monoclinic ZrO₂, Nb replacing Zr (NbZr), charge state -1, total spin 1, approximate point group C1 / DFT-HSE06 / sum of Nb atomic spin populations 1.47 electrons / sum of O atomic spin populations 0.41 electrons / sum of Zr atomic spin populations 0.12 electrons